Calculated properties

compound	symmetry	system	functional	remark	result
(100)-oriented AgBiSTe surface	P4/nmm, #129	4.7 Å thick	DFT-PBEsol	-	ionization energy 4.78 eV
(100)-oriented LaCoIrGe2 surface	I-4m2, #119	6.1 Å thick	r2SCAN+rVV10	-	surface energy per unit area 1.83 J m⁻²
In5GaSe6	P3m1, #156	Al substituting for In (Al_In) (site 2 of 5), 1 of 20 replaced	MACE-MPA-0+D3(BJ) (machine-learned potential)	-	substitutional energy -0.28 eV
Fe3CoNi3	R3m	(11-20) surface, 6.2 Å film	DFT-PBEsol	-	density of electronic states g(E) within roughly 0.2 eV on either side of the Fermi level 1.029 states/eV per atom; spin polarization P close to the Fermi level -70.84 %; largest single-site spin moment (m_max) 2.965 μB
ordered Zr0.75Ti0.25O2	P-43m, #215	Bi substituting for Ti (Bi_Ti), 1 of 4 replaced	DFT (LDA)	-	net μ_spin per cell 0.999 μB; largest single-site spin moment (m_max) 0.195 μB
α-AgGaO2	R-3m	Sc substituting for Ga, 1 in 7	DFT-r2SCAN	-	substitutional energy -3.96 eV
Bi4SeS2	R-3m	neutral S-on-Se antisite, 28-atom cell	r2SCAN+D3(BJ)	-	average nearest-neighbor outward relaxation at the defect site -0.046 Å; maximum host-atom displacement Δr_max 0.072 Å
(010)-oriented MnSbSe2Br surface	Pnma, #62	7.9 Å thick	DFT-r2SCAN	not the ground state	electron affinity 4.12 eV
Sr2PdIn2Sn4	I4/mmm, #139	La substituting for Sr (La_Sr), 1 of 8 replaced	DFT-HSE06	-	density of electronic states g(E) within roughly 0.4 eV on either side of the Fermi level 0.422 states/eV per atom
Ba3In3Ga2	P6_3/mmc, #194	-	vdW-DF	-	density of electronic states g(E) within roughly 0.4 eV on either side of the Fermi level 0.533 states/eV per atom
monoclinic Cu2SiS3	-	Sb substituting for Si (Sb_Si), 1 of 6 replaced	DFT-r2SCAN	-	substitutional energy 2.12 eV
In3S4	Fd-3m, #227	Ni substituting for In (Ni_In) (4-fold site), 8.33% Ni-doped	DFT-r2SCAN	-	density of electronic states g(E) within roughly 0.4 eV on either side of the Fermi level 0.193 states/eV per atom
karrooite (MgTi2O5)	Cmcm, #63	C substituting for O (C_O) (next to 2 Mg and 2 Ti), 1 of 30 replaced	DFT-r2SCAN	-	net μ_spin per cell 2 μB; largest single-site spin moment (m_max) 1.123 μB
SrAg6Sn2	P4/mmm	neutral Sn vacancy, 36-atom cell, from the pure elements	DFT-PBEsol	-	E_f 1.48 eV
YPdAuZn5	C2/m, #12	-	DFT-PBEsol	-	mass density 8.864 g/cm3; mean nearest-neighbour distance 2.609 Å; lattice constant a 10.60 Å; unit-cell parameter b 7.690 Å; lattice parameter c 7.000 Å; conventional unit cell angle β 109.2 deg
(110)-oriented CoNiGeSi surface	Pmm2, #25	4.4 Å thick	DFT-PBEsol	doubtful: the cells may differ in a second way, such as a distortion that only some of them made, so their differences needn't come from the stated change	largest single-site spin moment (m_max) 0.000 μB